DFT results

At the hybrid DFT (HSE06) level, Ag₂SiAs₂ (I-42d) shows a calculated smallest direct gap of 0.637 eV and a hole mass (harmonic mean over directions) of 0.138 m_e.